Simulation summary

When a neutral vacant C site (site 1 of 3) in Hf₂Ta₃C₅ (C2/m) (30-atom host supercell, chemical potentials taken from the elemental phases) is calculated with DFT (PBE), the ΔEf is 0.8 eV. When a neutral Zr vacancy in HfZrTiN3 (P3m1) (24-atom cell, from the pure elements) is calculated with PET-OMAD-S (machine-learned potential), the ΔEf is 3.1 eV. We ran DFT (PBEsol) on a neutral La interstitial in L12 LaSn3 (Pm-3m) (32-atom cell, La-rich) and found that its ΔEf is 0.5 eV. We ran SevenNet-l3i5 (machine-learned potential) on a neutral Li interstitial in In6Ga2PAs7 (Pm) (32-atom cell, from the pure elements) and found that its ΔEf is -0.4 eV.